{"formula": "Cu2Ta", "sg": "Fd-3m, no. 227", "xc": "BLYP", "remark": "doubtful: it includes the strain energy of another functional's geometry", "heat of formation [eV/atom]": 0.21}
{"formula": "TaCuTe2", "sg": "P21/m", "xc": "PET-OMat-S (machine-learned potential)", "heat of formation [eV/atom]": -0.24}
{"formula": "Ir2Ni", "sg": "Pnma", "xc": "MACE-MPA-0 (machine-learned potential)", "heat of formation [eV/atom]": 0.04}
{"formula": "ZrFe2Cu6S8", "sg": "P-4m2, no. 115", "xc": "DFT-PBEsol", "remark": "not the ground state", "heat of formation [eV/atom]": -0.49}
{"formula": "Na2H4InO4Cl", "sg": "P4/nmm, no. 129", "xc": "DFT-r2SCAN", "heat of formation [eV/atom]": -1.47}
{"formula": "PbCdSTe", "sg": "R3m", "xc": "DFT-PBEsol", "heat of formation [eV/atom]": -0.41}
{"formula": "KBrCl6", "sg": "C2/m, no. 12", "xc": "DFT-r2SCAN", "heat of formation [eV/atom]": -0.64}
{"formula": "CuCo2Zr3", "sg": "P4/mmm, no. 123", "xc": "DFT-PBEsol", "heat of formation [eV/atom]": -0.25}